{"compound": "Mo3Ni", "space_group": "Pm-3m", "method": "DFT (PBE)", "formation energy [eV per atom]": 0.11}